Calculated properties

compound	space group	system	functional	remark	result
Au5Cu6Pt	No. 71	-	DFT-r2SCAN	-	length of lattice vector a 3.974 Å; b lattice parameter 7.236 Å; cell length c 11.94 Å; calculated density 15.10 g cm⁻³; ⟨d_NN⟩ 2.669 Å; minimum interatomic distance 2.657 Å
CuIrO5Sr	No. 15	neutral missing Ir atom, 32-atom cell, from the pure elements	DFT-PBEsol	doubtful: the cell, or its vacuum, may be too small for this result	formation energy E_f 5.77 eV
In3GaP3As	Amm2	neutral Ga-on-As antisite, 32-atom cell, from the pure elements	DFT-PBEsol	-	formation energy E_f 1.90 eV
CaAu6Zn6	C2/m	-	DFT-PBEsol	-	density of electronic states g(E) within roughly 0.4 eV on either side of the Fermi level 0.287 states/eV per atom
Gd2O7Ti2	No. 227	substitutional Ca on the Gd site, 1 in 8	DFT-HSE06	-	total spin magnetic moment of the cell 48 μB; maximum site-projected spin moment 6.840 μB
Ga3In2PSb4(11-20) surface	No. 160	4.3 Å film	DFT-r2SCAN	-	calculated band gap 1.46 eV
AsGeLa2Ni2	No. 187	substitutional Al on the Ge site, 1 in 4	PET-OMat-S (machine-learned potential)	-	substitutional energy 1.03 eV
As7B3Ga4	No. 8	-	rVV10	-	calculated HOMO-LUMO gap 0.139 eV
CsFrKNbO4	No. 82	-	DFT-PBEsol	-	relative permittivity ε_r (electronic contribution, averaged over directions) 3.060; long-wavelength refractive index n_∞ averaged over polarisation directions 1.749; extraordinary minus ordinary refractive index -0.009
Co2Ni2Ru(100) surface	No. 12	10.8 Å film	DFT-r2SCAN	-	⟨d_NN⟩ 2.432 Å; vertical distance between the film's topmost and bottommost nuclei 9.939 Å; minimum interatomic distance 2.378 Å
HfMoGe	P31m	Sc substituting for Hf, 1 in 9	PET-OMAD-S (machine-learned potential)	-	substitutional energy 0.36 eV
ClCsF6	No. 166	substitutional Se on the Cl site, 1 in 4	DFT-HSE06	-	calculated HOMO-LUMO gap 1.978 eV; total spin magnetic moment of the cell 1 μB; maximum site-projected spin moment 0.160 μB
B4MnV2	No. 44	-	SevenNet-0 (machine-learned potential)	-	volume per atom 8.3 Å^3/atom
Al6PdSr2Zn	No. 148	substitutional Pb on the Al site, 1 in 24	AM05	-	density of electronic states g(E) within roughly 0.4 eV on either side of the Fermi level 0.321 states/eV per atom
Te6TiZr2	-	neutral Zr-on-Te antisite (next to 2 Ti and 1 Zr) in a sheet, 27-atom cell	DFT-HSE06	-	density of electronic states g(E) within roughly 0.4 eV on either side of the Fermi level 0.358 states/eV per atom
Cd4HgS3Te3Zn	No. 8	-	DFT-PBEsol	-	volume per atom 28.2 Å^3/atom
BiCaCu	No. 129	-	DFT-PBEsol	without LO-TO splitting	highest optical phonon frequency at Γ 179 cm^-1
CdHgTe3Zn	No. 156	neutral Zn-on-Hg antisite (site 1 of 2), 36-atom cell, from the pure elements	r2SCAN+rVV10+SOC	doubtful: it includes the strain energy of another functional's geometry	formation energy E_f -0.59 eV
BaFNaS	No. 129	-	PET-MAD-S 1.6 (machine-learned potential)	-	volume per atom 22.6 Å^3/atom
Ir3Mo2PtW2	No. 25	neutral Pt-on-Mo antisite, 32-atom cell, from the pure elements	PET-OMAD-S (machine-learned potential)	-	formation energy E_f 0.36 eV
Bi3S3Se(010) surface	No. 11	3.8 Å film	rev-vdW-DF2	-	calculated band gap 0.00 eV
Cu6MnSe8W	No. 115	substitutional As on the Se site (next to 3 Cu and 1 Mn), 1 in 16	DFT-r2SCAN	-	total spin magnetic moment of the cell 5 μB; maximum site-projected spin moment 3.542 μB
AgBaInMg2	No. 107	neutral O interstitial, 45-atom cell, from the pure elements	SevenNet-l3i5 (machine-learned potential)	-	formation energy E_f -3.27 eV
MgAg2SnSe4	I-42m	Mn substituting for Ag, 1 in 10	DFT-r2SCAN	-	substitutional energy -0.70 eV